DFT results

PET-MAD-S 1.6 (machine-learned potential) predicts that CaP2S4 (space group I4/m) has a volume of 23.4 Å3/atom.
SevenNet-0 (machine-learned potential) gives Ir3Pt4 (space group Imm2) a B_0 of 267 GPa.
MACE-MPA-0 (machine-learned potential) predicts that ordered Mg0.25Hg0.75Te (space group P-43m) has an enthalpy of formation of -0.36 eV per atom.
HSE06 gives LiBa4Bi3O12 (space group Im-3m) (+2% strain along [111], no Poisson relaxation) a computed E_g (direct) of 1.989 eV, a total energy per atom referenced to zero strain of 2.995 meV atom⁻¹ and a uniaxial stress (tension positive) of 3.415 GPa.